Calculated properties

## m-O2Zr, Au_Zr, charge +2, spin 1/2, about C1 symmetry, nucleus: Zr with 7 O at 2.03 to 2.28 Å, 2.17 Å from the atom with the most spin
HSE06 results
quadrupole coupling eQVzz/h of ⁹¹Zr: -22.1 MHz
field-gradient asymmetry η: 0.46
net spin on the atom (in its Voronoi cell): -0.013 electrons
net s spin on the atom (in its PAW sphere): -0.002 electrons
net p spin on the atom (in its PAW sphere): -0.001 electrons
net d spin on the atom (in its PAW sphere): -0.009 electrons

## HfO4Zr (space group Pc), Sr_Hf–N_O center, polar orthorhombic phase, Hf and Zr in alternate (001) planes, charge 0, spin 1/2, on the O site with 2 Hf and 1 Zr at a mean 2.11 Å, about C1 symmetry, nucleus: Zr with 6 O at 1.99 to 2.26 Å and 1 N at 2.19 Å, 2.19 Å from the atom with the most spin
r2SCAN on HSE06 geometries results
quadrupole coupling eQVzz/h of ⁹¹Zr: -35.4 MHz
net spin on the atom (in its Voronoi cell): -0.011 electrons